First-principles data

crystal	space group	system	theory	result	measured
magnesium dibromide	P6₃mc	in the MgCl₂ lattice	r²SCANh	calculated energy band gap 6.35 eV	unstrained MgBr2 (P-3m1): band gap = 8.2 eV
MgZrPdCu	F-43m	-	OFR2	ΔH_f -0.41 eV/atom	-